Computed values

compound, symmetry, case, functional, remark, substitution energy [eV]
Al7As5N2, Cm, "point defect Si_Al (site 4 of 4), 1 in 14", LDA, doubtful: it includes the strain energy of another functional's geometry, 0.9
NaBa2O6I, I4/mmm, "S substituting for O, 1 in 18", WC, doubtful: it includes the strain energy of another functional's geometry, 3.1
A15 Mo3Ge, Pm-3n, "Fe substituting for Ge, 1 in 8", MACE-MPA-0 (machine-learned potential), -, 1.0
wurtz-stannite Cu2HgS4Si, -, "point defect Se_Hg, 1 in 4", MACE-MPA-0 (machine-learned potential), -, 1.5